Simulation summary

1. SiO2 (P3_121), α-quartz structure, in biaxial tension in (0001), equal strains in the plane, free along its normal: DFT (r2SCAN) (remark: past the first instability in r2SCAN) distance between the Si-O neighbours that the load stretches most (at 34% biaxial strain) 1.780 Å, distance between the Si-O neighbours that the load stretches most (at 36% biaxial strain) 1.801 Å, distance between the Si-O neighbours that the load stretches most (at 38% biaxial strain) 1.821 Å, distance between the Si-O neighbours that the load stretches most (at 39% biaxial strain) 1.877 Å
2. interstitial H in amorphous InGaZnO4 (cooling rate of 3 × 10¹² K/s): DFT (r2SCAN) (remark: a learned potential made the glass; not checked against measurements; the RPA puts such levels lower in energy; some of its traps are shallow in r2SCAN, and may ionise in a larger cell) standard deviation over samples of the transition level (+1/-1, between each charge's most stable site) 0.11 eV